Relaxed structures from a DFT study of an adatom of Nb on free-standing monolayer 2H-WSe2

They can include metastable forms and reference structures, such as a clean host or a free molecule. Learned potentials proposed many of the starting structures, and made any amorphous part.

A slab (NbSe72W36, net moment 1 μB), relaxed in HSE06:
109
Lattice="19.7233 0 0 -9.8616 17.0809 0 0 0 19" pbc="T T F"
Se 0.003 1.955 6.696
Se -6.523 13.258 6.694
Se 9.843 13.27 6.731
Se -8.243 16.117 6.651
Se 8.197 16.123 6.732
Se 3.276 1.845 6.767
Se 6.562 1.89 6.774
Se 9.852 1.895 6.784
Se 13.14 1.897 6.781
Se 16.426 1.899 6.76
Se 4.926 4.73 6.775
Se 8.211 4.736 6.784
Se 11.497 4.739 6.782
Se 14.788 4.746 6.774
Se -1.646 4.758 6.762
Se 1.652 4.756 6.758
Se -3.284 7.593 6.771
Se 0.008 7.6 6.769
Se 3.296 7.596 6.778
Se 6.576 7.584 6.785
Se 9.857 7.583 6.781
Se 13.148 7.586 6.774
Se -4.92 10.428 6.761
Se -1.632 10.44 6.769
Se 1.656 10.444 6.779
Se 4.942 10.441 6.785
Se 8.232 10.434 6.783
Se 11.502 10.428 6.759
Se -3.272 13.286 6.757
Se 0.009 13.29 6.777
Se 3.296 13.293 6.785
Se 6.578 13.287 6.776
Se -4.981 16.148 6.766
Se -1.658 16.134 6.774
Se 1.639 16.136 6.785
Se 4.935 16.145 6.784
W 0.02 0.031 8.317
W -8.181 14.235 8.316
W 13.147 0.004 8.445
W 16.457 0.02 8.425
W -1.64 2.844 8.405
W 1.635 2.839 8.4
W 4.91 2.821 8.428
W 8.203 2.837 8.443
W 11.498 2.844 8.445
W 14.792 2.848 8.435
W -3.286 5.695 8.431
W 0.005 5.697 8.423
W 3.288 5.69 8.432
W 6.565 5.682 8.444
W 9.856 5.688 8.445
W 13.145 5.691 8.438
W -4.928 8.54 8.431
W -1.639 8.543 8.431
W 1.65 8.544 8.437
W 4.937 8.541 8.444
W 8.221 8.536 8.445
W 11.507 8.539 8.434
W -6.574 11.391 8.404
W -3.282 11.389 8.422
W 0.006 11.39 8.436
W 3.297 11.393 8.444
W 6.59 11.395 8.444
W 9.889 11.394 8.425
W -4.941 14.229 8.399
W -1.645 14.235 8.431
W 1.648 14.238 8.444
W 4.946 14.242 8.444
W 8.231 14.241 8.415
W -6.704 17.004 8.417
W -3.319 17.074 8.427
W -0.014 17.078 8.443
Se 3.234 1.827 10.067
Se 0.026 1.875 10.054
Se 6.545 1.88 10.097
Se 9.849 1.893 10.105
Se 13.15 1.902 10.104
Se 16.45 1.914 10.087
Se -1.634 4.735 10.081
Se 1.643 4.729 10.079
Se 4.913 4.717 10.096
Se 8.208 4.735 10.105
Se 11.503 4.743 10.105
Se 14.795 4.747 10.096
Se -3.283 7.593 10.093
Se 0.003 7.589 10.092
Se 3.289 7.586 10.099
Se 6.574 7.583 10.105
Se 9.866 7.589 10.103
Se 13.153 7.592 10.095
Se -1.644 10.442 10.092
Se 1.648 10.441 10.1
Se 4.943 10.442 10.104
Se 8.241 10.445 10.095
Se 11.527 10.441 10.086
Se -4.934 10.451 10.08
Se -6.58 13.318 10.053
Se -3.301 13.292 10.078
Se -0.003 13.288 10.098
Se 3.297 13.293 10.104
Se 6.594 13.296 10.097
Se 9.882 13.323 10.112
Se -5.017 16.119 10.067
Se -1.676 16.129 10.096
Se 1.637 16.135 10.105
Se 4.949 16.147 10.095
Se 8.262 16.129 10.112
Nb -8.841 15.77 10.434
Se -7.717 16.413 12.349

A slab (NbSe72W36, charge +1, net moment 4 μB), relaxed in HSE06:
109
Lattice="19.7233 0 0 -9.8616 17.0809 0 0 0 19" pbc="T T F"
Se 3.293 1.898 6.993
Se 6.575 1.899 6.981
Se 9.866 1.899 6.974
Se 13.157 1.899 6.986
Se 16.441 1.895 7.007
Se -1.645 4.734 6.996
Se 1.646 4.742 6.986
Se 4.935 4.742 6.976
Se 8.222 4.743 6.969
Se 11.51 4.742 6.973
Se 14.795 4.738 6.986
Se -3.288 7.589 6.976
Se -0.002 7.586 6.977
Se 3.288 7.592 6.968
Se 6.578 7.59 6.966
Se 9.865 7.589 6.969
Se 13.15 7.588 6.974
Se -4.933 10.439 6.976
Se -1.647 10.44 6.973
Se 1.642 10.44 6.968
Se 4.931 10.438 6.968
Se 8.222 10.437 6.976
Se 11.505 10.437 6.981
Se -6.587 13.291 6.999
Se -3.298 13.292 6.984
Se -0.003 13.288 6.973
Se 3.292 13.29 6.977
Se 6.579 13.285 6.987
Se 9.864 13.28 6.992
Se -4.942 16.14 6.999
Se -1.646 16.134 6.976
Se 1.646 16.134 6.976
Se 4.94 16.139 6.996
Se 0.002 1.88 7.053
Se -8.239 16.144 7.06
Se 8.235 16.139 7.053
W 6.581 0.004 8.646
W 9.862 0.001 8.637
W 13.143 0 8.647
W 8.223 2.85 8.636
W 11.506 2.848 8.64
W -3.29 5.699 8.647
W 0.002 5.694 8.65
W 3.295 5.701 8.638
W 6.58 5.695 8.632
W 9.864 5.692 8.633
W 13.148 5.693 8.64
W -4.932 8.54 8.637
W -1.645 8.542 8.636
W 1.645 8.542 8.632
W 4.933 8.54 8.629
W 8.22 8.535 8.632
W 11.506 8.535 8.636
W -3.29 11.387 8.638
W -0.001 11.388 8.632
W 3.287 11.386 8.632
W 6.572 11.377 8.638
W 13.149 11.379 8.646
W -1.645 14.236 8.639
W 1.642 14.235 8.636
W 4.932 14.233 8.65
W 3.304 0.032 8.677
W 16.421 0.009 8.682
W 19.715 0.005 8.735
W 14.792 2.847 8.66
W 1.675 2.861 8.665
W 4.938 2.852 8.651
W 18.065 2.856 8.681
W 9.861 11.378 8.651
W -4.937 14.238 8.657
W 8.223 14.2 8.665
W 11.486 14.204 8.677
Se 3.312 1.924 10.337
Se 6.59 1.904 10.306
Se 9.863 1.899 10.3
Se 13.137 1.899 10.311
Se 16.42 1.907 10.342
Se 8.222 4.748 10.297
Se 11.503 4.746 10.3
Se -1.652 4.776 10.32
Se 1.661 4.775 10.313
Se 4.942 4.759 10.301
Se 14.786 4.755 10.311
Se -3.288 7.601 10.302
Se 0.002 7.602 10.3
Se 3.292 7.601 10.295
Se 6.575 7.591 10.293
Se 9.861 7.586 10.297
Se 13.149 7.591 10.3
Se -4.926 10.432 10.303
Se -1.642 10.44 10.297
Se 1.643 10.439 10.293
Se 4.925 10.43 10.295
Se 8.212 10.421 10.301
Se 11.508 10.422 10.306
Se -6.565 13.26 10.32
Se -3.282 13.282 10.305
Se -0.001 13.283 10.297
Se 3.28 13.278 10.3
Se 6.557 13.255 10.313
Se 9.852 13.25 10.337
Se -4.904 16.136 10.32
Se -1.636 16.132 10.303
Se 1.635 16.129 10.302
Se 4.9 16.124 10.32
Se 0.019 2.005 10.367
Se -8.155 16.095 10.354
Se 8.136 16.063 10.366
Nb 19.714 0.004 12.034

A slab (NbSe72W36, net moment 1 μB), relaxed in HSE06:
109
Lattice="19.7233 0 0 -9.8616 17.0809 0 0 0 19" pbc="T T F"
Se 9.864 1.933 7.538
Se 0.003 2.051 7.467
Se -1.624 16.112 7.519
Se 1.629 16.113 7.519
Se 3.319 1.847 7.638
Se 16.41 1.847 7.636
Se 6.584 1.932 7.557
Se 13.145 1.932 7.556
Se -1.66 4.727 7.623
Se 1.667 4.726 7.624
Se 4.943 4.762 7.61
Se 8.228 4.8 7.59
Se 11.501 4.8 7.589
Se 14.787 4.763 7.609
Se -3.296 7.583 7.621
Se 0.003 7.559 7.611
Se 3.302 7.582 7.621
Se 6.602 7.638 7.645
Se 13.128 7.638 7.645
Se -1.648 10.405 7.598
Se 1.654 10.405 7.598
Se 0.003 13.245 7.554
Se -3.29 13.256 7.595
Se 3.296 13.256 7.594
Se -4.9 16.115 7.642
Se 4.907 16.115 7.64
Se 9.865 7.663 7.661
Se -4.951 10.44 7.653
Se 4.957 10.44 7.653
Se 8.27 10.524 7.736
Se 11.46 10.523 7.735
Se -6.591 13.293 7.73
Se 6.597 13.293 7.728
Se -8.071 16.057 7.673
Se 8.08 16.058 7.673
Se 9.865 13.448 7.951
W 0.006 0.043 8.959
W 6.662 0.019 9.204
W 9.865 0.005 9.178
W 13.068 0.019 9.203
W 8.232 2.873 9.218
W 11.498 2.873 9.217
W 0.003 11.363 9.243
W -1.62 14.223 9.214
W 1.626 14.223 9.213
W 1.668 2.799 9.257
W 18.061 2.799 9.257
W 4.96 2.855 9.261
W 14.769 2.855 9.259
W 0.003 5.663 9.274
W 3.3 5.687 9.282
W 6.589 5.712 9.274
W 9.865 5.723 9.273
W 13.141 5.712 9.273
W 16.429 5.686 9.282
W -4.921 8.533 9.301
W -1.637 8.516 9.272
W 1.643 8.516 9.272
W 4.927 8.533 9.301
W 8.223 8.578 9.343
W 11.506 8.577 9.343
W -3.261 11.372 9.276
W 3.267 11.372 9.276
W -4.861 14.207 9.316
W 4.867 14.207 9.315
W -6.551 11.381 9.364
W 6.557 11.382 9.364
W -6.48 17.06 9.373
W 6.486 17.061 9.372
W 9.865 11.45 9.455
W -8.031 14.314 9.55
W 8.035 14.312 9.548
Se 0.003 1.72 10.86
Se 6.626 1.906 10.89
Se 9.865 1.897 10.86
Se 13.104 1.906 10.889
Se 16.393 1.926 10.949
Se -1.643 4.699 10.924
Se 1.649 4.7 10.925
Se 4.954 4.744 10.933
Se 8.231 4.742 10.917
Se 11.499 4.741 10.916
Se 14.775 4.744 10.932
Se -3.269 7.572 10.949
Se 0.003 7.56 10.935
Se 3.275 7.572 10.95
Se -1.617 10.417 10.926
Se 1.623 10.418 10.926
Se -3.193 13.269 10.935
Se 0.003 13.276 10.883
Se 3.2 13.269 10.934
Se -4.702 16.148 10.921
Se -1.584 16.133 10.864
Se 1.591 16.133 10.863
Se 4.709 16.147 10.92
Se 3.336 1.925 10.95
Se 6.568 7.585 10.966
Se 9.865 7.588 10.98
Se 13.161 7.585 10.966
Se -4.87 10.411 10.973
Se 4.876 10.411 10.973
Se 8.196 10.445 11.051
Se 11.534 10.444 11.052
Se -6.397 13.207 11.071
Se 6.403 13.208 11.072
Nb 9.865 16.119 11.137
Se 9.863 13.405 11.179
Se -7.466 15.963 11.533
Se 7.473 15.967 11.531

A slab (NbSe72W36, net moment 5 μB), relaxed in HSE06:
109
Lattice="19.7233 0 0 -9.8616 17.0809 0 0 0 19" pbc="T T F"
Se 6.569 1.899 7.043
Se 9.862 1.899 7.032
Se 13.154 1.899 7.043
Se 4.93 4.739 7.043
Se 8.218 4.744 7.032
Se 11.506 4.744 7.032
Se 14.794 4.739 7.043
Se -3.287 7.589 7.033
Se 0 7.583 7.04
Se 3.287 7.589 7.033
Se 6.575 7.591 7.032
Se 9.862 7.592 7.032
Se 13.148 7.591 7.032
Se -4.932 10.439 7.033
Se -1.644 10.438 7.031
Se 1.645 10.438 7.031
Se 4.933 10.44 7.033
Se 8.222 10.442 7.043
Se 11.502 10.442 7.043
Se -3.294 13.289 7.04
Se 0 13.286 7.031
Se 3.295 13.289 7.04
Se -1.645 16.133 7.033
Se 1.646 16.133 7.033
Se 0 1.858 7.149
Se 3.285 1.896 7.066
Se 16.439 1.897 7.066
Se -1.642 4.732 7.057
Se 1.643 4.732 7.057
Se -6.584 13.292 7.057
Se 6.585 13.292 7.057
Se 9.862 13.288 7.066
Se -4.942 16.137 7.057
Se 4.942 16.137 7.057
Se -8.252 16.152 7.149
Se 8.253 16.152 7.149
W 3.313 0.018 8.743
W 6.583 0 8.704
W 9.862 0 8.693
W 13.141 0 8.704
W 16.411 0.019 8.742
W 4.936 2.849 8.716
W 8.221 2.848 8.696
W 11.503 2.848 8.696
W 14.788 2.849 8.716
W 1.673 2.859 8.743
W 18.051 2.86 8.742
W -3.291 5.701 8.704
W 0 5.694 8.715
W 3.291 5.701 8.704
W 6.577 5.695 8.696
W 9.862 5.694 8.692
W 13.146 5.695 8.696
W -4.931 8.54 8.693
W -1.644 8.542 8.695
W 1.645 8.542 8.695
W 4.931 8.54 8.693
W 8.218 8.537 8.696
W 11.506 8.537 8.696
W -6.57 11.38 8.704
W -3.286 11.385 8.695
W 0 11.387 8.691
W 3.287 11.386 8.695
W 6.571 11.38 8.704
W 9.862 11.382 8.716
W -4.929 14.233 8.715
W -1.641 14.234 8.695
W 1.642 14.234 8.695
W 4.93 14.233 8.715
W 8.222 14.203 8.743
W 11.503 14.202 8.743
W 0 0 8.859
Se 3.312 1.912 10.407
Se 6.589 1.9 10.366
Se 9.862 1.898 10.356
Se 13.135 1.9 10.366
Se 16.412 1.912 10.406
Se 8.221 4.746 10.356
Se 11.502 4.746 10.356
Se -1.658 4.778 10.382
Se 1.659 4.777 10.382
Se 4.94 4.756 10.366
Se 14.784 4.756 10.366
Se -3.289 7.601 10.359
Se 0 7.603 10.361
Se 3.29 7.601 10.359
Se 6.575 7.592 10.356
Se 9.862 7.588 10.356
Se 13.149 7.591 10.356
Se -4.923 10.431 10.359
Se -1.641 10.439 10.355
Se 1.642 10.439 10.355
Se 4.924 10.431 10.359
Se 8.213 10.425 10.366
Se 11.511 10.425 10.366
Se -6.553 13.256 10.382
Se -3.277 13.279 10.361
Se 0 13.283 10.355
Se 3.278 13.279 10.361
Se 6.554 13.256 10.383
Se 9.862 13.257 10.407
Se -4.894 16.128 10.382
Se -1.634 16.129 10.359
Se 1.634 16.129 10.359
Se 4.895 16.128 10.382
Se 0 2.042 10.477
Se -8.092 16.059 10.477
Se 8.093 16.06 10.477
Nb 0.001 -0.001 11.969

A slab (NbSe72W36, charge -1), relaxed in HSE06:
109
Lattice="19.7233 0 0 -9.8616 17.0809 0 0 0 19" pbc="T T F"
Se -0.042 2.126 7.418
Se 3.323 1.849 7.648
Se 6.593 1.929 7.586
Se 9.871 1.929 7.587
Se 13.151 1.919 7.613
Se 1.665 4.76 7.617
Se 4.947 4.77 7.628
Se 8.231 4.799 7.631
Se 11.502 4.794 7.637
Se -0.007 7.575 7.633
Se 3.298 7.598 7.645
Se -1.654 10.408 7.633
Se 1.647 10.413 7.635
Se 0.002 13.247 7.598
Se -3.286 13.254 7.627
Se -7.997 16.036 7.617
Se -1.614 16.112 7.564
Se 1.641 16.11 7.572
Se 16.407 1.82 7.682
Se -1.68 4.748 7.65
Se 14.781 4.754 7.654
Se -3.307 7.586 7.656
Se 6.6 7.645 7.683
Se 13.121 7.634 7.689
Se 9.858 7.665 7.707
Se -4.956 10.436 7.689
Se 4.948 10.444 7.705
Se -6.584 13.277 7.748
Se 3.291 13.256 7.654
Se -4.875 16.113 7.669
Se 4.933 16.097 7.712
Se 8.252 10.535 7.796
Se 11.445 10.525 7.776
Se 6.572 13.285 7.778
Se 8.169 16.043 7.822
Se 9.835 13.474 8.025
W 0.201 0.154 8.909
W 6.667 0.022 9.242
W 9.871 0.002 9.227
W 1.631 2.826 9.227
W 13.078 0.007 9.262
W 14.779 2.849 9.307
W 18.061 2.813 9.272
W 4.963 2.861 9.272
W 8.23 2.87 9.257
W 11.5 2.87 9.267
W 0.003 5.676 9.286
W 3.296 5.696 9.293
W 6.583 5.715 9.305
W 9.864 5.722 9.317
W 13.139 5.708 9.319
W 16.42 5.694 9.319
W -4.925 8.533 9.34
W -1.646 8.518 9.304
W 1.634 8.52 9.301
W 4.916 8.528 9.337
W -3.267 11.372 9.311
W -0.005 11.363 9.282
W 3.251 11.365 9.326
W -4.858 14.203 9.342
W -1.623 14.219 9.255
W 1.615 14.221 9.265
W 8.215 8.578 9.389
W 11.501 8.579 9.385
W -6.557 11.376 9.396
W 6.527 11.384 9.432
W 4.858 14.181 9.39
W -6.483 17.031 9.386
W 6.501 17.057 9.434
W 9.864 11.455 9.503
W -8.011 14.34 9.56
W 7.943 14.22 9.666
Se 0.016 1.737 10.866
Se 3.309 1.932 10.931
Se 6.609 1.911 10.921
Se 9.861 1.897 10.905
Se 13.112 1.903 10.937
Se -1.636 4.707 10.943
Se 1.646 4.696 10.924
Se 4.94 4.741 10.949
Se -0.01 13.272 10.929
Se -1.588 16.131 10.905
Se 1.592 16.13 10.917
Se 16.419 1.926 10.992
Se 8.222 4.742 10.952
Se 11.497 4.741 10.962
Se 14.779 4.742 10.976
Se -3.272 7.575 10.987
Se -0.003 7.557 10.96
Se 3.261 7.564 10.975
Se 6.558 7.58 11.003
Se 9.86 7.589 11.021
Se 13.158 7.585 11.006
Se -4.877 10.414 11.008
Se -1.626 10.415 10.961
Se 1.606 10.408 10.967
Se 4.851 10.387 11.023
Se -3.203 13.268 10.97
Se 3.171 13.257 10.992
Se -4.715 16.143 10.95
Se 4.722 16.141 10.982
Nb 9.843 16.081 10.99
Se 8.192 10.444 11.099
Se 11.532 10.448 11.093
Se -6.404 13.215 11.094
Se 6.327 13.156 11.195
Se 9.875 13.411 11.206
Se -7.492 15.968 11.547
Se 7.5 15.935 11.582

A slab (NbSe72W36, charge -2, net moment 1 μB), relaxed in HSE06:
109
Lattice="19.7233 0 0 -9.8616 17.0809 0 0 0 19" pbc="T T F"
Se -0.016 2.22 7.379
Se 9.866 1.924 7.648
Se -1.626 16.112 7.631
Se 1.639 16.112 7.632
Se 3.307 1.827 7.715
Se 16.418 1.822 7.722
Se 6.578 1.916 7.658
Se 13.154 1.915 7.664
Se -1.679 4.791 7.675
Se 1.678 4.798 7.66
Se 4.946 4.763 7.688
Se 8.228 4.79 7.693
Se 11.501 4.789 7.694
Se 14.783 4.76 7.695
Se -3.303 7.604 7.703
Se 0.001 7.602 7.677
Se 3.307 7.61 7.699
Se 6.603 7.639 7.745
Se 13.125 7.635 7.747
Se -1.649 10.422 7.691
Se 1.654 10.424 7.691
Se -3.287 13.257 7.703
Se 0.004 13.254 7.658
Se 3.296 13.259 7.711
Se 9.863 7.659 7.771
Se -4.95 10.439 7.76
Se 4.956 10.445 7.764
Se -6.565 13.264 7.81
Se 6.574 13.272 7.821
Se -8.088 16.015 7.789
Se -4.912 16.1 7.752
Se 4.934 16.095 7.761
Se 8.26 10.524 7.859
Se 11.462 10.52 7.853
Se 8.154 16.029 7.861
Se 9.857 13.452 8.105
W 0.077 0.298 8.937
W 6.65 0.009 9.313
W 9.867 0 9.289
W 13.085 0.005 9.316
W -1.625 2.853 9.279
W 1.613 2.867 9.263
W 4.944 2.857 9.335
W 8.224 2.863 9.32
W 11.503 2.864 9.322
W 14.788 2.855 9.345
W 0.005 5.704 9.323
W 3.303 5.711 9.349
W 0.002 11.369 9.341
W -1.616 14.222 9.321
W 1.621 14.223 9.324
W 6.581 5.707 9.366
W 9.864 5.714 9.376
W 13.145 5.705 9.37
W 16.422 5.71 9.358
W -4.916 8.529 9.397
W -1.638 8.53 9.355
W 1.64 8.531 9.354
W 4.92 8.53 9.396
W 11.51 8.568 9.449
W -3.256 11.37 9.379
W 3.259 11.369 9.383
W -4.861 14.184 9.429
W 4.868 14.181 9.442
W 8.216 8.569 9.451
W -6.534 11.376 9.48
W 6.534 11.382 9.49
W -6.508 17.026 9.466
W 6.511 17.043 9.478
W 9.865 11.436 9.577
W -7.953 14.215 9.677
W 7.95 14.195 9.707
Se 0.008 1.8 10.919
Nb 9.858 16.051 10.89
Se 3.27 1.939 10.987
Se 6.595 1.907 10.981
Se 9.863 1.895 10.964
Se 13.13 1.905 10.984
Se 16.451 1.938 11.009
Se -1.632 4.722 10.974
Se 1.64 4.723 10.97
Se 4.933 4.739 11.009
Se 8.221 4.735 11.012
Se 11.504 4.734 11.015
Se 14.792 4.74 11.018
Se -3.261 7.575 11.038
Se 0.002 7.569 11.009
Se 3.264 7.573 11.033
Se -1.613 10.416 11.023
Se 1.615 10.414 11.024
Se -3.184 13.264 11.041
Se 0.001 13.275 10.991
Se 3.183 13.262 11.047
Se -4.736 16.139 11.026
Se -1.591 16.132 10.971
Se 1.599 16.133 10.974
Se 4.741 16.14 11.034
Se 6.557 7.573 11.063
Se 9.863 7.579 11.081
Se 13.168 7.574 11.064
Se -4.857 10.394 11.076
Se 4.858 10.39 11.08
Se 8.188 10.43 11.166
Se 11.541 10.43 11.163
Se -6.345 13.166 11.227
Se 6.336 13.159 11.254
Se 9.873 13.371 11.269
Se -7.531 15.931 11.608
Se 7.537 15.937 11.621

A slab (NbSe72W36, charge +2, net moment 3 μB), relaxed in rev-vdW-DF2:
109
Lattice="19.8263 0 0 -9.9132 17.1701 0 0 0 19" pbc="T T F"
Se 3.31 1.911 7.007
Se 6.608 1.911 6.995
Se 9.913 1.91 6.984
Se 13.218 1.911 6.995
Se 16.516 1.911 7.007
Se -1.657 4.754 7.015
Se 1.656 4.754 7.016
Se 4.96 4.766 6.995
Se 8.262 4.77 6.981
Se 11.564 4.77 6.981
Se 14.866 4.766 6.995
Se -3.306 7.627 6.989
Se 0 7.617 6.998
Se 3.306 7.627 6.989
Se 6.611 7.629 6.984
Se 9.913 7.629 6.982
Se 13.215 7.629 6.984
Se -4.961 10.493 6.989
Se -1.655 10.491 6.988
Se 1.654 10.491 6.988
Se 4.96 10.493 6.989
Se 8.265 10.491 6.995
Se 11.561 10.491 6.995
Se 9.913 13.347 7.007
Se -6.624 13.358 7.015
Se -3.316 13.361 6.998
Se 0 13.356 6.988
Se 3.316 13.361 6.998
Se 6.623 13.358 7.016
Se -4.968 16.227 7.015
Se -1.655 16.219 6.989
Se 1.654 16.219 6.989
Se 4.967 16.227 7.015
Se 0 1.893 7.066
Se -8.274 16.223 7.066
Se 8.273 16.223 7.066
W 0 0 8.745
W 3.319 0.037 8.715
W 6.618 0.007 8.681
W 9.913 0.004 8.67
W 13.208 0.007 8.681
W 16.506 0.037 8.715
W 1.692 2.855 8.715
W 4.965 2.866 8.692
W 8.265 2.867 8.67
W 11.56 2.867 8.67
W 14.861 2.866 8.691
W 18.134 2.855 8.715
W 0 5.713 8.693
W 3.315 5.727 8.681
W 6.616 5.724 8.67
W 9.913 5.723 8.666
W 13.21 5.724 8.67
W 16.511 5.727 8.681
W -1.655 8.582 8.672
W 1.654 8.582 8.672
W 4.96 8.582 8.67
W 8.263 8.578 8.67
W 11.563 8.577 8.67
W 14.866 8.582 8.669
W -3.308 11.445 8.672
W 0 11.446 8.669
W 3.307 11.445 8.672
W 6.61 11.435 8.681
W 9.913 11.436 8.692
W 13.215 11.435 8.681
W -4.965 14.313 8.693
W -1.653 14.311 8.672
W 1.653 14.311 8.672
W 4.965 14.313 8.693
W 8.286 14.276 8.715
W 11.54 14.276 8.715
Se 3.342 1.929 10.406
Se 6.63 1.914 10.364
Se 9.913 1.91 10.353
Se 13.196 1.914 10.364
Se 16.483 1.929 10.406
Se 0 1.994 10.414
Se -1.672 4.795 10.375
Se 1.672 4.795 10.375
Se 4.973 4.784 10.364
Se 8.267 4.772 10.353
Se 11.559 4.772 10.353
Se 14.852 4.784 10.364
Se -3.31 7.639 10.357
Se 0 7.637 10.359
Se 3.309 7.639 10.357
Se 6.611 7.629 10.353
Se 9.913 7.623 10.353
Se 13.214 7.629 10.353
Se -4.952 10.483 10.357
Se -1.652 10.493 10.352
Se 1.651 10.493 10.352
Se 4.951 10.483 10.357
Se 8.256 10.47 10.364
Se 11.569 10.47 10.364
Se -6.596 13.324 10.375
Se 6.596 13.324 10.375
Se 9.913 13.31 10.406
Se -3.299 13.35 10.359
Se 0 13.353 10.352
Se 3.298 13.35 10.359
Se -8.187 16.172 10.413
Se -4.925 16.219 10.375
Se -1.642 16.216 10.357
Se 1.641 16.216 10.357
Se 4.924 16.22 10.375
Se 8.186 16.172 10.413
Nb 0 -0.001 12.019

A slab (NbSe72W36, charge +1, net moment 4 μB), relaxed in rev-vdW-DF2:
109
Lattice="19.8263 0 0 -9.9132 17.1701 0 0 0 19" pbc="T T F"
Se 3.307 1.911 7.04
Se 6.608 1.91 7.026
Se 9.916 1.909 7.016
Se 13.225 1.909 7.028
Se -1.653 4.756 7.041
Se 1.653 4.761 7.037
Se 4.96 4.765 7.023
Se 8.264 4.768 7.012
Se 11.569 4.767 7.015
Se 14.872 4.762 7.029
Se -3.305 7.627 7.018
Se -0.001 7.622 7.023
Se 3.305 7.629 7.014
Se 6.612 7.629 7.011
Se 9.916 7.628 7.012
Se 13.218 7.627 7.015
Se -4.959 10.492 7.017
Se -1.655 10.493 7.015
Se 1.652 10.493 7.013
Se 4.959 10.493 7.013
Se 8.266 10.491 7.022
Se 11.563 10.492 7.025
Se 9.912 13.35 7.038
Se -6.62 13.358 7.042
Se -3.314 13.361 7.026
Se -0.001 13.357 7.015
Se 3.312 13.36 7.023
Se 6.617 13.358 7.036
Se -4.966 16.225 7.043
Se -1.653 16.219 7.018
Se 1.656 16.218 7.018
Se 4.968 16.224 7.041
Se 0.002 1.881 7.115
Se 16.525 1.906 7.05
Se -8.283 16.229 7.118
Se 8.284 16.227 7.115
W 3.33 0.04 8.743
W 6.62 0.004 8.709
W 9.915 0.002 8.698
W 13.211 0.001 8.709
W 16.504 0.016 8.747
W 1.683 2.876 8.743
W 4.963 2.866 8.719
W 8.267 2.865 8.7
W 11.565 2.864 8.701
W 14.867 2.863 8.724
W 18.152 2.87 8.747
W -3.309 5.728 8.71
W 0.001 5.722 8.718
W 3.313 5.73 8.705
W 6.616 5.725 8.697
W 9.916 5.722 8.695
W 13.215 5.723 8.701
W -1.654 8.586 8.699
W 1.654 8.586 8.697
W 4.959 8.583 8.693
W 8.263 8.578 8.696
W 11.565 8.578 8.699
W 14.869 8.583 8.698
W -3.306 11.445 8.7
W 0 11.447 8.695
W 3.305 11.445 8.696
W 6.608 11.436 8.704
W 9.912 11.438 8.718
W 13.219 11.435 8.708
W -4.962 14.311 8.72
W -1.652 14.311 8.7
W 1.651 14.31 8.699
W 4.959 14.309 8.717
W 8.266 14.274 8.742
W 11.544 14.265 8.742
W 19.818 0.004 8.823
Se 3.332 1.933 10.431
Se 6.627 1.914 10.39
Se 9.915 1.909 10.382
Se 13.203 1.91 10.393
Se 16.501 1.92 10.431
Se -1.665 4.803 10.407
Se 1.672 4.807 10.405
Se 4.971 4.784 10.388
Se 8.267 4.772 10.38
Se 11.563 4.771 10.382
Se 14.861 4.781 10.393
Se -3.307 7.64 10.385
Se 0.001 7.642 10.384
Se 3.309 7.641 10.38
Se 6.61 7.63 10.378
Se 9.913 7.625 10.38
Se 13.217 7.629 10.381
Se -4.95 10.483 10.385
Se -1.65 10.494 10.379
Se 1.651 10.494 10.377
Se 4.95 10.484 10.38
Se 8.255 10.473 10.387
Se 11.569 10.474 10.39
Se -6.593 13.322 10.403
Se 3.296 13.348 10.384
Se 6.587 13.319 10.403
Se 9.905 13.317 10.43
Se -3.297 13.35 10.386
Se 0 13.352 10.379
Se -8.182 16.169 10.423
Se -4.921 16.218 10.404
Se -1.641 16.215 10.385
Se 1.644 16.213 10.385
Se 4.922 16.211 10.406
Se 0.013 2.053 10.492
Se 8.143 16.132 10.49
Nb -9.904 17.162 11.989
